Formula & Case & Functional & Remark & Result \\
\hline
gas-phase reaction Ag(iPr-amd) + H2O → Ag(OH) + HiPr-amd & iPr-amd: N,N'-diisopropylacetamidinato & ωB97M-V//PBE0-D3(BJ) & not checked against measurements; the saddle lies below the separated products; the reactants first form a complex; the barrier from the reactants' complex may be much higher & ΔH^‡ at 298 K for one step, referenced to isolated reactants -59.6 kJ/mol; ΔG^‡ at 298 K, 1 bar for one step, referenced to isolated reactants -11 kJ/mol; ΔG^‡ at 500 K, 1 bar for one step, referenced to isolated reactants 23 kJ/mol; ΔG^‡ at 700 K, 1 bar for one step, referenced to isolated reactants 56 kJ/mol \\
Rh(CH3C(O)CHC(CH2)O) adsorbed on Si-terminated MnP-type RhSi(011) (axes b < a < c) & - & rev-vdW-DF2 & this method missed its lab check & ΔE_f [Rh(s), CH4(g), H2O(g), H2(g) reference] 4.44 eV \\
the gas-phase ligand exchange TiI4 + Zn(C2H5)2 → Ti(C2H5)I3 + Zn(C2H5)I & - & ωB97X-D3(BJ) & - & ΔS_rxn at 298 K and 1 bar 22.6 J/(mol K); ZPE correction to ΔH_rxn -1.6 kJ/mol \\
N on O's site in amorphous In-Ga-Zn oxide (In:Ga:Zn = 1:4:1) & at an O site originally bonded to Ga at 1.85 Å, Ga at 1.91 Å, Ga at 2.01 Å & HISS & a learned potential made the glass; not checked against measurements, and a related check on crystals missed; one site in one model & (+1/-1) level's depth below the conduction band minimum 0.95 eV; (+1/-1) level relative to the valence band maximum 2.68 eV \\